{"formula": "low-density a-InGaZnO4 model with ρ = 4.75 g·cm⁻³", "case": "O atom (bonded to 1 In, 1 Ga and 2 Zn; 2.67 Å from the defect) at an O vacancy (charge +2; the missing O was bonded to 2 In, 1 Ga and 1 Zn; nearest metals Ga at 2.1 Å, In at 2.2 Å, In at 2.7 Å, Zn at 2.9 Å and Ga at 3.1 Å)", "xc": "r²SCAN", "remark": "not checked against measurements; a learned potential made the glass; includes a lasting rearrangement of the glass; without the cell's charged background, about 0.2 eV higher per unit of positive charge; with the core hole its sign may differ", "initial-state O 1s core-level binding energy shift relative to the O average in the defect-free film [eV]": 0.82, "O 1s binding energy shift in the initial-state approximation, relative to the same atom without the defect [eV]": 0.50}